Computed values

oxygen interstitial (O_i) in the vicinity of the SiO$_2$–4H-SiC(11$\bar{2}$0) interface, 0.0 Å from interface 1 in a-SiO$_2$, bonded to 3 Si for q = +2 and to 2 Si for q = -2; r²SCAN (remark: one site in one model; includes a wider rearrangement of the stack; the defect moves or rebonds away from this site; its depth differs with its charge; the same calculation in HSE06 missed its lab check); +2/0 CTL referenced to the 4H-SiC VBM: 0.70 eV